DFT results

Formula  Symmetry  System  Functional  Remark  Result
InHf₂B₂(110) surface  Cmmm  9.1 Å thin film  PET-MAD-S 1.6 (machine-learned potential)  -  surface energy σ 2.27 J/m2
CdBa₂H₆  I4/mmm  neutral antisite Cd on the Ba sublattice (CdBa), 36-atom supercell, referenced to the pure elements  HSE06  doubtful: it includes the strain energy of another functional's geometry  defect formation energy 2.71 eV
InIr₈La₃  R3m  Ga at the In position (GaIn), 1/4 substitution  r2SCAN+SOC  doubtful: it includes the strain energy of another functional's geometry  substitution energy E_sub 0.27 eV
HfY₂N₃  P3̄m1  -  PBEsol  -  electronic density of states near the Fermi level (within about 0.2 eV) 0.180 states/eV per atom; VRH shear modulus G 150.8 GPa; Hill-averaged Young's modulus 363.7 GPa; single-crystal elastic constant C11 399.0 GPa; single-crystal elastic constant C12 102.2 GPa; single-crystal elastic constant C13 114.8 GPa
AsSeCl  C2/m  neutral Cl-on-Se antisite, 36-atom cell, from the pure elements  LDA  doubtful: it includes the strain energy of another functional's geometry  defect formation energy -0.12 eV
NbSe₂ICl  P1̄  Br at the Cl position (BrCl), 1/6 substitution  HSE06+D3(BJ)  -  calculated largest energy gap near the Fermi level 1.811 eV; calculated electronic gap between occupied and empty levels 1.811 eV
NiRhRu₄(112̄0) surface  P3m1  8.0 Å thin film  HSE06  doubtful: it includes the strain energy of another functional's geometry  surface energy σ 3.28 J/m2
NiPd3Au3Al  C2/c  -  PBEsol  -  volume per atom 14.8 Å3/atom